Simulation summary

compound; symmetry; theory; ΔE_f [eV per atom]
ordered Ga0.5Al0.5Te; P2_1; r²SCANh; -0.51